Simulation summary

Q: What does OFR2 give for P substituting for S (site 1 of 3) in HfPt2S3Se3 in P3m1 (1 in 12) (remark: doubtful: the moment doesn't fit the electron count, so bands are partly filled on this k-mesh)?
A: The total spin moment per cell is 0.568 μB and the max. atomic spin moment ms is 0.059 μB.

Q: What does r²SCAN+D4 give for Se on the N site (4-fold site) in K₂BC₃N₃ in Fdd2 (substitution level 1/12)?
A: The total spin moment per cell is 1 μB and the max. atomic spin moment ms is 0.335 μB.

Task: estimate the PBEsol result for Mn on the Cu site in 3R-copper(I) gallium oxide (25% Mn-doped).
Answer: total spin moment per cell 4.032 μB and max. atomic spin moment ms 3.386 μB

Task: estimate the HSE06 result for Sb on the vanadium site in VPt₂S₆ in P3̄m1 (substitution level 1/4).
Answer: total spin moment per cell 3.779 μB and max. atomic spin moment ms 1.412 μB

Q: What does BEEF-vdW give for a neutral Mo monovacancy in MgZnMo₂N₄ in P3̄m1 (supercell of 32 atoms) (remark: doubtful: the moment doesn't fit the electron count, so bands are partly filled on this k-mesh)?
A: The total spin moment per cell is 0.735 μB and the max. atomic spin moment ms is 0.163 μB.

Q: What does PBEsol give for Mn on the Ir site in NaPbIrH₆ in F4̄3m (substitution level 1/4)?
A: The total spin moment per cell is 2 μB and the max. atomic spin moment ms is 1.567 μB.

Task: estimate the WC result for a neutral Y monovacancy (6-fold site) in Y₃VO₇ in C222₁ (supercell of 44 atoms).
Answer: total spin moment per cell 3 μB and max. atomic spin moment ms 0.623 μB

Task: estimate the r²SCAN result for a neutral O vacancy (next to 3 Mg and 3 Ni) in Mg2NiO3 in P-3m1 (54-atom cell) (remark: doubtful).
Answer: total spin moment per cell 16.07 μB

Q: What does EV93 give for a neutral Bi interstitial in CsMg4SbBi2 in P4/mmm (32-atom cell) (remark: doubtful)?
A: The total spin moment per cell is 0.046 μB and the max. atomic spin moment ms is 0.006 μB.

Task: estimate the r²SCAN+D4 result for a neutral Cs vacancy (10-fold site) in Cs3CdBr5 in I4/mcm (36-atom cell).
Answer: total spin moment per cell 1 μB and max. atomic spin moment ms 0.194 μB

Q: What does r²SCAN+D3(BJ) give for Bi on the Te site in AgHg₂InTe₄ in I4̄2m (substitution level 1/16) (remark: doubtful: the moment doesn't fit the electron count, so bands are partly filled on this k-mesh)?
A: The total spin moment per cell is 0.594 μB and the max. atomic spin moment ms is 0.121 μB.

Q: What does r²SCAN+D3(BJ) give for As substituting for Se (site 1 of 3) in ZrSn4S7Se3 in P3m1 (1 in 9) (remark: doubtful: the moment doesn't fit the electron count, so bands are partly filled on this k-mesh)?
A: The total spin moment per cell is 0.750 μB and the max. atomic spin moment ms is 0.218 μB.

Q: What does PBEsol+U give for F on the O site (site 1 of 2) in Na₅NpO₆ in C2/m (substitution level 1/18)?
A: The total spin moment per cell is 1 μB and the max. atomic spin moment ms is 0.986 μB.

Q: What does PBEsol+SOC give for a neutral Rb vacancy (12-fold site) in Rb5NaO2Te in P4/mmm (36-atom cell) (remark: doubtful: the moment doesn't fit the electron count, so bands are partly filled on this k-mesh)?
A: The total spin moment per cell is 0.708 μB, the max. atomic spin moment ms is 0.273 μB and the magnitude of the largest atomic orbital magnetic moment is 0.002 μB.

Task: estimate the PBEsol result for Se on the Ta site in cubic double perovskite strontium aluminum tantalate (substitution level 1/4).
Answer: total spin moment per cell 1 μB and max. atomic spin moment ms 0.176 μB

Task: estimate the HSE06+D3(BJ) result for Te on the I site (site 2 of 3) in Zr₂I₅Cl in Amm2 (5% Te-doped) (remark: doubtful).
Answer: total spin moment per cell 1 μB

Q: What does HSE06 give for Al on the Ni site in ZrNi₃S₃ in R3̄ (substitution level 1/12)?
A: The total spin moment per cell is 4.523 μB and the max. atomic spin moment ms is 0.840 μB.

Q: What does PBEsol+D3(BJ) give for a neutral Al self-interstitial in CaAl₂S₂Se₂ in Cccm (supercell of 56 atoms)?
A: The total spin moment per cell is 1 μB and the max. atomic spin moment ms is 0.114 μB.

Q: What does PBEsol give for Cd on the Al site (site 2 of 2) in ScAlN₂ in P2/m (substitution level 1/6) (remark: doubtful)?
A: The total spin moment per cell is 0.450 μB and the max. atomic spin moment ms is 0.063 μB.

Task: estimate the HSE06 result for a neutral Ta monovacancy in MgTa₂N₄ in Cmcm (supercell of 42 atoms) (remark: doubtful).
Answer: total spin moment per cell 5 μB

Task: estimate the r²SCAN+rVV10 result for a neutral O monovacancy (next to 2 Co and 1 Ni) in Co₃NiO₈ in R3̄m (supercell of 24 atoms).
Answer: total spin moment per cell 6 μB

Q: What does EV93 give for Mo on the Mg site in trirutile-type magnesium ditantalate (substitution level 1/4)?
A: The total spin moment per cell is 2.002 μB.

Task: estimate the r²SCAN+D3(BJ)-ATM result for a neutral Sn vacancy in SnGeSi2Se8 in C2 (48-atom cell).
Answer: total spin moment per cell 2 μB and max. atomic spin moment ms 0.371 μB

Q: What does r²SCAN give for Ti on the Y site in yttrium monoaluminate in R3̄c (substitution level 1/8)?
A: The total spin moment per cell is 1 μB and the max. atomic spin moment ms is 0.907 μB.